First-principles data

| Compound | Space group | System | Method | Remark | E_vac − EF [eV] |
|---|---|---|---|---|---|
| cubic SrCaAuAg | F-43m | (110) facet, 10.5 Å film | HSE06 | - | 2.5 |
| PtZn3 | - | (100)-oriented film, about 8 Å thick, with Ni for the outermost Pt | HISS | doubtful | 4.4 |
| monoclinic MgLa2Co2 | C2/m | (100) facet, 8.7 Å film | rMS-RPBEl | - | 2.7 |
| Nb2MnPd | P4/mmm | (110) surface, 8.1 Å film | HSE03 | - | 4.2 |